DFT results

When Cd3Hg2Se2Te3 (Cm) is calculated with GGA-PBEsol (remark: without LO-TO splitting), the highest zone-center phonon is 180 cm-1.

When AlNiPtCo (R3m, #160) is calculated with GGA-PBEsol (remark: without LO-TO splitting), the highest zone-center phonon is 358 cm-1.

We ran GGA-PBEsol on IrLaSb (P-62m, #189) (remark: without LO-TO splitting) and found that its highest zone-center phonon is 173 cm-1.

When GaPdSrBa (R3m, #160) is calculated with MACE-MPA-0 (machine-learned potential) (remark: without LO-TO splitting), the highest zone-center phonon is 157 cm-1.